formula  space group  case  functional  result
ruthenium dioxide  Pa-3, no. 205  external pressure of 6 GPa  SCAN  average DOS within approximately ±0.4 eV of the Fermi level 0.475 states/eV per atom
gallium selenide  -  2D sheet, +0.5% uniaxial strain along the shortest lattice vector  PBE  softest optical mode frequency at q = 0 (negative if unstable) 55.48 1/cm